When bis(ethylcyclopentadienyl)ruthenium adsorbed on a full inhibitor layer of methanethiol (bound by MeSH → CH3S* + ½ H2; 6.1 per nm²), less one molecule per cell, on clean Cu(111) surface (lateral cell area: 1.48 nm²) is calculated with r²SCAN+rVV10 (remark: the inhibitors move aside, over an unknown barrier), the shortest distance from the molecule's H to the surface's Cu is 2.47 Å, the precursor Ru height above the top non-hydrogen atom of the undisturbed layer is 1.8 Å and the total Bader charge of the adsorbed molecule is -0.02 e.